First-principles data

Formula & Space group & Functional & Result \\
\hline
OsS2 & P42/mnm & PW91 & N(E) within ~0.2 eV of EF 0.292 states/eV per atom \\
D022 TiAl3 & I4/mmm & PBEsol & N(E) within ~0.2 eV of EF 0.436 states/eV per atom; average band velocity magnitude at EF 4.598 10⁵ m/s; direction-averaged Drude plasma frequency 4.245 eV; ħω_p,ab 4.358 eV; intraband plasma frequency ωp (E ∥ c) 4.009 eV; ρ × λ (directional average) 14.27 10⁻¹⁶ Ω m² \\